First-principles data

We ran GGA-PBEsol on tetragonal As₂CaPd₂ (space group I4/mmm) (ε_biax = +3% in the (001) plane) and found that its strain normal to the (001) plane is -3.222 %.
We ran rev-vdW-DF2 on orthorhombic Te₈WZr₃ (space group Imm2) (lattice parameters set to WMo₃Te₈ values) and found that its density of states within about 0.4 eV of the Fermi level is 0.851 states/eV per atom.
We ran GGA-PBEsol on tetragonal FeMnNiPt (space group P4mm) (ε_biax = -2.4% in the (110) plane) and found that its density of states within about 0.2 eV of the Fermi level is 0.838 states/eV per atom, its mean Fermi velocity is 3.186 10⁵ m/s, its spin polarisation near the Fermi level is -35.33 %, its largest spin moment on one atom is 3.365 μB and its mean in-plane stress, positive in tension is -7.318 GPa.
We ran MACE-MPA-0 (machine-learned potential) on tetragonal CoMn₂Ni (space group P4/mmm) (+3.6% shear deformation between [100] and [001]) and found that its energy relative to the unstrained cell is 6.326 meV/atom and its shear stress is 4.587 GPa.
We ran GGA-PBEsol on a sheet of Mo4Se7S (+2% biaxial strain in its plane) (remark: doubtful) and found that its electron affinity is 4.04 eV.
When oldhamite (calcium sulphide) (ε_biax = +1.5% in the (001) plane, all other strains zero) is calculated with PBE0, the calculated smallest direct gap is 5.077 eV. In the lab, unstrained CaS (NaCl type, Fm-3m) shows a smallest direct gap of 5.34 eV (single crystal, 2 K, direct gap at X point).
When monoclinic GeMoSi₇W₃ (space group Pm) (ε_biax = -3% in the (010) plane, all other strains zero) is calculated with vdW-DF-cx, the calculated band gap is 0.00 eV.
We ran PBE+D3(BJ) on trigonal Ga₂SSe (space group P3m1) (-1% [11-20] uniaxial strain) and found that its mean transverse strain is 0.243 %.
When GePN3 (space group Amm2) is calculated with r2SCAN meta-GGA, the mean electron mass is 0.45 m_e.
When monoclinic Ge₂Sb₂SeTe₄ (space group Cm) is calculated with r2SCAN meta-GGA, the shortest distance from Se to its first shell of neighbours is 2.620 Å and the longest distance from Se to its first shell of neighbours is 3.482 Å.
We ran GFN1-xTB (tight binding) on InGa2BAs4 (space group P3m1) and found that its shear modulus (Hill average) is 26.45 GPa, its Young's modulus (Hill average) is 70.80 GPa, its elastic constant C11 is 101.5 GPa, its elastic constant C12 is 58.18 GPa, its elastic constant C13 is 45.12 GPa and its elastic constant C33 is 165.3 GPa.
We ran PW91 on beta-Sn (space group I41/amd) (+2% biaxial strain in the (001) plane, other dimensions held) (remark: without LO-TO splitting) and found that its top optical phonon is 104 cm-1. When unstrained Sn (β-Sn, I41/amd) is measured, the highest zone-centre phonon is 132.5 cm⁻¹ (Γ5 mode, neutron scattering).
When monoclinic C₃GeO₈ (space group C2) (+1% [100] uniaxial strain) is calculated with r2SCAN meta-GGA, the mean electron mass is 0.87 m_e.
When hexagonal O₃PbZr₂ (space group P-6m2) is calculated with GGA-PBEsol, the density of states within about 0.2 eV of the Fermi level is 0.549 states/eV per atom.
When H2CdSiO4 (space group Pm) is calculated with GGA-PBEsol, the volume is 8.2 Å³/atom.
We ran PBE+D3(BJ) on trigonal S₇SeTaW₃ (space group P3m1) (ε_biax = -1.5% in the (0001) plane) and found that its strain normal to the (0001) plane is 0.447 %.